Computed values

## Ba<sub>10</sub>Sr<sub>6</sub>La<sub>4</sub>Cu<sub>5</sub>O<sub>10</sub>N<sub>10</sub> (space group Immm)
DFT (PBEsol) results
rigidity modulus: 36 GPa
Young's modulus of elasticity: 94 GPa

## NbNiTe<sub>2</sub> (space group Pmna)
HSE06 hybrid DFT results
computed electronic band gap: 0.00 eV

## AgVTeO<sub>5</sub> (space group P2<sub>1</sub>/c)
r²SCAN+rVV10 results
elongation of the crystal's equilibrium form: 1.22
Wulff shape flatness: 1.11
area fraction of the dominant facet family in the Wulff shape: 24 %
surface energy weighted by Wulff facet area fractions: 0.60 J m-2
ΔE<sub>f</sub> (5 nm particle): -1.529 eV/atom
degree of sphericity of the equilibrium crystal habit: 0.92

## PdIn<sub>11</sub>W<sub>12</sub>O<sub>48</sub> (space group Cm)
r²SCAN+U results
crystal density: 8.28 g/cc
formation energy ΔE<sub>cp</sub> relative to the most competing phases: 43 meV atom⁻¹

## Nb3VO10 (space group C2/c)
r2SCAN meta-GGA results
bulk elastic modulus: 38 GPa

## NaOH·H2O (space group P-1)
r²SCAN+rVV10 results
rigidity modulus: 17 GPa
Young's modulus of elasticity: 43 GPa

## ScCo<sub>2</sub>Sb (space group Fm-3m), (111) surface
r2SCAN meta-GGA results
electron work function: 2.90 eV

## BeAs2O6 (space group C2), (20-1) surface
r2SCAN meta-GGA results
surface energy γ: 0.64 J m-2

## Y<sub>2</sub>Al<sub>2</sub>C<sub>3</sub> (space group R-3m)
HSE06 hybrid DFT results
computed electronic band gap: 0.24 eV

## GeSb4Te4 (space group P-3m1)
r²SCAN+D4 results
enthalpy of formation: -0.07 eV/atom

## HfZr<sub>3</sub>Si<sub>5</sub>Se (space group Cmcm)
r2SCAN meta-GGA results
enthalpy of formation: -0.92 eV/atom

## Sr3GeO (space group Pnma), (010) surface
r²SCAN+rVV10 results
remark: may be polar
surface energy γ: 1.00 J m-2

## Ag<sub>14</sub>As (space group C2/m), (001) surface, slab: large
r2SCAN meta-GGA results
S adsorption energy (r2SCAN): -0.15 eV

## scheelite SrWO<sub>4</sub> (space group I4<sub>1</sub>/a)
r²SCAN+U results
rigidity modulus: 35 GPa
Young's modulus of elasticity: 91 GPa

## MoCoGe (space group F-43m)
r2SCAN meta-GGA results
bulk elastic modulus: 205 GPa

## Y15CuTi15WO56 (space group R-3m)
HSE06 hybrid DFT results
computed band-gap energy (incl. SOC): 1.85 eV

## Y<sub>2</sub>Mn<sub>2</sub>O<sub>7</sub> (space group Fd-3m)
r²SCAN+U results
computed electronic band gap: 1.69 eV

## RbKHfO2(O2) (space group Pca21)
r2SCAN meta-GGA results
hole polaron level above the VBM: 2.90 eV
STH binding energy: 1.43 eV
depth of the self-trapped hole level on O: 2.90 eV

## Ca4CuB3N6 (space group Im-3m)
HSE06 hybrid DFT results
computed electronic band gap: 2.08 eV

## Rh3InBi2 (space group P6/mmm)
r²SCAN+rVV10 results
bulk elastic modulus: 133 GPa

## BaPt<sub>8</sub>HgSi<sub>8</sub> (space group P4/m)
r2SCAN meta-GGA results
crystal density: 10.83 g/cc
formation energy ΔE<sub>cp</sub> relative to the most competing phases: 18 meV atom⁻¹
cohesive energy: 5.47 eV/atom
density of states at the Fermi level: 0.24 per eV per atom

## BaTaO3 (space group Pm-3m), (110) surface
r2SCAN meta-GGA results
surface energy γ: 1.40 J m-2

## Na<sub>2</sub>Zn<sub>3</sub>O<sub>2</sub>Se<sub>2</sub> (space group C2/c)
r2SCAN meta-GGA results
rigidity modulus: 20 GPa
Young's modulus of elasticity: 52 GPa

## WFeAl<sub>2</sub>Si<sub>2</sub> (space group F222), (311) surface, spin polarisation off
r2SCAN meta-GGA results
remark: may be polar
surface energy γ: 2.08 J m-2